Calculated properties

crystal	space group	theory	remark	ΔH_mix relative to AgGaS2 (I-42d) and AgAlS2 (I-42d) [meV/atom]
Ag4AlGa3S8	C2	rMS-RPBEl	doubtful: it includes the strain energy of another functional's geometry	0.814
ordered AgAl0.5Ga0.5S2	C2	sX-LDA	doubtful: it includes the strain energy of another functional's geometry	0.589